DFT results

With rMS-RPBEl, we obtain for a Bi_{Ta} center in L12 TaRh3 (Pm-3m) (1 of 8 replaced) a DOS near EF (about ±0.4 eV) of 0.556 states/eV per atom.

Calculations on Sn2GeTe2Se2 (C2/m) with optPBE-vdW (remark: doubtful: this method may have relaxed the cell to another structure than the given one) yield a DOS near EF (about ±0.4 eV) of 0.255 states/eV per atom and an alloy formation enthalpy from the C2/m parent compounds Sn2GeTe4 and Sn2GeSe4 of -0.338 meV/atom.

Calculations on a neutral Zr vacancy in Zr3Ni4Si2 (P31m) (27-atom cell) with DFT (PBEsol) yield a DOS near EF (about ±0.4 eV) of 0.780 states/eV per atom.

Calculations on a neutral V_{Y} center (next to 12 Cu, 1 Mg and 3 Y) in MgY3Cu8 (Cm) (supercell size: 36 atoms) with hybrid DFT (HSE06) yield a DOS near EF (about ±0.4 eV) of 0.473 states/eV per atom.

With DFT (r2SCAN), we obtain for Ti2NbAl9 (Immm) a DOS near EF (about ±0.4 eV) of 0.346 states/eV per atom.

With DFT (r2SCAN), we obtain for CoCu6Al (R-3m) a DOS near EF (about ±0.4 eV) of 0.351 states/eV per atom, a spin polarization near the Fermi level of -16.00 % and a largest single-site spin moment (m_max) of 1.859 Bohr magnetons.

With DFT (LDA), we obtain for Ga4N2PAs (Pm) a DOS near EF (about ±0.4 eV) of 0.099 states/eV per atom.

With r2SCAN+rVV10, we obtain for an isolated sheet of V3S2 a DOS near EF (about ±0.4 eV) of 0.724 states/eV per atom.

With DFT (PBEsol), we obtain for a S_{O} center (next to 2 Hf and 1 W) in Hf2WTiO8 (C2) (1 of 24 replaced) (remark: doubtful: this method may have relaxed the cell to another structure than the given one) a DOS near EF (about ±0.4 eV) of 0.293 states/eV per atom, a M_tot per cell of 0.000 Bohr magnetons and a largest single-site spin moment (m_max) of 0.000 Bohr magnetons.

Calculations on TaTi3Co12 (Immm) with DFT (r2SCAN) (remark: doubtful) yield a DOS near EF (about ±0.4 eV) of 0.790 states/eV per atom, a spin polarization near the Fermi level of -66.03 %, a largest single-site spin moment (m_max) of 1.575 Bohr magnetons and an alloy formation enthalpy from the I4/mmm parent compounds TiCo3 and TaCo3 of 0.860 meV/atom.

With vdW-DF, we obtain for a Sn_{Cu} center in copper(II) oxide (P42/mmc) (1 of 16 replaced) a DOS near EF (about ±0.4 eV) of 0.572 states/eV per atom.

Calculations on α′-Ag3In with DFT (r2SCAN) (remark: doubtful) yield a DOS near EF (about ±0.4 eV) of 0.311 states/eV per atom.

With rev-vdW-DF2, we obtain for a Ta_{Nb} center in NbReS4 (P-1) (1 of 6 replaced) (remark: doubtful: the cells may differ in a second way, such as a distortion that only some of them made, so their differences needn't come from the stated change) a DOS near EF (about ±0.4 eV) of 0.343 states/eV per atom.

Calculations on Zr6Sn2O (P4/mnc) with BEEF-vdW yield a DOS near EF (about ±0.4 eV) of 0.715 states/eV per atom.

Calculations on TaNb2Fe8Al (P3m1) with vdW-DF2 yield a DOS near EF (about ±0.4 eV) of 1.236 states/eV per atom, a spin polarization near the Fermi level of -5.32 % and a largest single-site spin moment (m_max) of 1.441 Bohr magnetons.

Calculations on a neutral Ge-on-Cu antisite (site 2 of 3) in La2AgCu4Ge3 (P-4m2) (30-atom cell) with DFT (r2SCAN) yield a DOS near EF (about ±0.4 eV) of 0.405 states/eV per atom.

With hybrid DFT (HSE06), we obtain for a neutral B_{i} center in Sr3Ta4O12 (Im-3) (supercell size: 38 atoms) a DOS near EF (about ±0.4 eV) of 0.136 states/eV per atom.

With hybrid DFT (HSE06), we obtain for Ru2PtNiAl4 (P4/mmm) a DOS near EF (about ±0.4 eV) of 0.198 states/eV per atom.

Calculations on Sc2Pt2Ga3Al (Cm) with hybrid DFT (HSE06) yield a DOS near EF (about ±0.4 eV) of 0.301 states/eV per atom.

Calculations on Nb3WVC5 (R3m) with r2SCAN-L yield a DOS near EF (about ±0.4 eV) of 0.473 states/eV per atom.

Calculations on a neutral Au_{Li} center (next to 4 Ge and 4 Li) in Li2AuGe (F-43m) (supercell size: 32 atoms) with DFT (r2SCAN) yield a DOS near EF (about ±0.4 eV) of 0.225 states/eV per atom.

With GAM, we obtain for Mg2Hf2ZnCd3 (Fmmm) a DOS near EF (about ±0.4 eV) of 0.461 states/eV per atom and an alloy formation enthalpy from the P4/mmm parent compounds MgHfZn2 and MgHfCd2 of 23.37 meV/atom.

With r2SCAN+SOC, we obtain for CaYPt2 (Fm-3m) a DOS near EF (about ±0.4 eV) of 0.415 states/eV per atom.

Calculations on 1T-platinum diselenide with DFT (r2SCAN) yield a DOS near EF (about ±0.4 eV) of 0.210 states/eV per atom.

With DFT (LDA), we obtain for W4AlSe8 (F-43m) a DOS near EF (about ±0.4 eV) of 0.566 states/eV per atom.

With vdW-DF2, we obtain for an Ag_{Pt} center (site 3 of 3) in Y2Pt3Pd3 (Pmmm) (1 of 12 replaced) a DOS near EF (about ±0.4 eV) of 0.567 states/eV per atom.

With rMS-RPBEl, we obtain for a Na_{Nb} center (12-fold site) in Nb5Te4 (I4/m) (1 of 15 replaced) a DOS near EF (about ±0.4 eV) of 0.648 states/eV per atom.

Calculations on La2Rh3Ge (P63/mmc) with hybrid DFT (HSE06) yield a DOS near EF (about ±0.4 eV) of 0.512 states/eV per atom.

With r2SCAN+rVV10, we obtain for Ni4Cu3Al (Pmm2) a DOS near EF (about ±0.4 eV) of 0.746 states/eV per atom.

With DFT (PBEsol), we obtain for a Cu_{Ag} center in SrAgO2 (P4/mmm) (1 of 8 replaced) a DOS near EF (about ±0.4 eV) of 0.155 states/eV per atom.

With HLE17, we obtain for a neutral C_{i} center in HfWMo2Si8 (Cmmm) (supercell size: 24 atoms) a DOS near EF (about ±0.4 eV) of 0.289 states/eV per atom.

Calculations on Pt2Ga2Al (P-3m1) with r2SCAN+SOC yield a DOS near EF (about ±0.4 eV) of 0.186 states/eV per atom.